* BaPb₂V₆O₁₈ (C2): DFT-r2SCAN (remark: doubtful: the cell and its end members may not have kept one structure) enthalpy of mixing ΔH_mix from the C222 end members BaV₂O₆ and PbV₂O₆ -0.209 meV atom⁻¹